DFT results

According to revPBE+D3, a two-dimensional structure of ordered Sb2Se2.5S0.5 [Pmn2_1] (2 monolayers) has an ionization potential (IP) of 5.17 eV. At the HSE06 level, Al2NP (11-20) [P3m1] (8.6 Å thick film) shows an ionization potential (IP) of 5.49 eV. According to HSE06@PBE, Al2O3 (11-20) [R3m] (7.5 Å thick film) has an ionization potential (IP) of 8.04 eV. According to PBEsol, the (10-10) surface of wurtzite InN [P63mc] (6.2 Å film) has an ionization potential (IP) of 5.34 eV. According to PBE, a two-dimensional structure of BiSb3SeS3Te2 (remark: doubtful) has an ionization potential (IP) of 5.77 eV. At the PBEsol level, gamma-LiAlO2 (001) (9.4 Å thick film) shows an ionization potential (IP) of 6.34 eV. At the PBEsol level, Ge2SiC (11-20) [P3m1] (7.1 Å thick film) shows an ionization potential (IP) of 4.44 eV. According to PBEsol, a (11-20) film of CdGeN2 (about 8 Å thick (on the ordered crystal's own axes), with Hg for the outermost Cd) has an ionization potential (IP) of 5.43 eV. At the LDA level, a two-dimensional structure of rhombohedral CrCl3 (1 monolayer) shows an ionization potential (IP) of 6.68 eV. At the rSCAN level, a (11-20)-oriented slab of In2SbBi (thickness ≈ 7 Å, indexed as {110} in the underlying cubic cell) shows an ionization potential (IP) of 4.61 eV. According to r2SCAN, baddeleyite-type TaNO (001) (7.7 Å thick film) has an ionization potential (IP) of 7.11 eV. At the RPBE level, a (0001) film of Ge3N4 (about 8 Å thick) shows an ionization potential (IP) of 5.65 eV. According to HSE06, the (010) surface of Al3PAsSb [Imm2] (8.2 Å film) has an ionization potential (IP) of 5.41 eV. In the lab, BaSe (cubic, Fm-3m) shows an ionisation energy of 4.7 eV (298 K, photoelectric threshold). At the r2SCAN level, NaCl-type BaSe (001) (16.7 Å thick film) shows an ionization potential (IP) of 4.45 eV. According to vdW-DF-C09, a two-dimensional structure of MnBi2Te4 [R-3m] (2 monolayers) has an ionization potential (IP) of 4.65 eV. At the LDA level, a two-dimensional structure of BiSbSeTe2 [R3m] (3 monolayers) (remark: doubtful) shows an ionization potential (IP) of 5.19 eV. According to RPBE+D3(BJ), the (11-20) surface of HgZnTe2 [P3m1] (8.9 Å film) has an ionization potential (IP) of 5.10 eV. According to optB88-vdW, a two-dimensional structure of HfZrSn2S8 [Pm] (2 monolayers) has an ionization potential (IP) of 6.96 eV. According to RPBE+D3, β-BeO (001) (4.0 Å thick film) has an ionization potential (IP) of 6.21 eV. According to PBEsol, BaCuO2 (001) [Cmcm] (4.0 Å thick film) has an ionization potential (IP) of 3.93 eV. At the PBE+D3(BJ) level, a two-dimensional structure of ordered Hf0.5Zr0.5S2 [C2/m] (2 monolayers) shows an ionization potential (IP) of 6.34 eV. According to HSE03, a two-dimensional structure of ScNbP2Br2 [Pm] (1 monolayer) (remark: doubtful) has an ionization potential (IP) of 6.08 eV. At the PBE+D3 level, a two-dimensional structure of γ-InSe (2 monolayers) shows an ionization potential (IP) of 5.62 eV. According to LDA, a neutral Te-site vacancy in a sheet of GaGeTe (24 atoms per supercell) (remark: doubtful) has an ionization potential (IP) of 4.93 eV. At the revPBE+D3 level, a sheet of SnGeS2Se2 (remark: doubtful) shows an ionization potential (IP) of 5.91 eV. According to LDA, a sheet of MoSeTe [P3m1] (2 layers) has an ionization potential (IP) of 4.41 eV. At the HSE06@PBE level, a neutral S-site vacancy in a sheet of WS2 (36 atoms per supercell) shows an ionization potential (IP) of 5.89 eV. According to PBEsol, In2GaSb2As (100) [Imm2] (8.8 Å thick film) has an ionization potential (IP) of 4.62 eV. At the HSE06@PBE level, ordered Al0.5Ga0.5As (010) [Cm] (6.0 Å thick film) shows an ionization potential (IP) of 5.76 eV. At the PBE+D3 level, ordered Ga0.5Al0.5Sb (100) [P-4m2] (19.6 Å thick film) shows an ionization potential (IP) of 4.61 eV. Experimentally, GaN (P63mc) has an ionisation energy of 7.5 eV (p-type; sum of electron affinity and band gap). According to LDA, the (10-10) surface of wurtzite GaN [P63mc] (5.6 Å film) has an ionization potential (IP) of 6.04 eV. At the PBE level, LaYO3 (11-20) [P3m1] (5.7 Å thick film) shows an ionization potential (IP) of 3.84 eV.